Compound	Space group	Case	Method	Result
Ti2CSn MAX phase	P63/mmc	(11-20) surface, 4.8 Å film	DFT (PBE)	mean nearest-neighbor separation 2.250 Å; distance between the top and bottom atomic planes of the slab 3.196 Å; minimum distance between any two atoms 2.006 Å
SnSi2Ge	R3m	-	DFT (PBE)	excess enthalpy over a mechanical mixture of R3m SnSi3 and R3m SnGe3 19.76 meV/atom
zirconium titanium silicide ZrTiSi2	Pmn21, orthorhombic	(100) facet, slab thickness = 7.5 Å	DFT (PBE)	DOS within ~0.2 eV of E_F 0.583 states/eV per atom
NbMo	Cmmm	(100) surface, 9.6 Å film	DFT (PBEsol)	workfunction 3.83 eV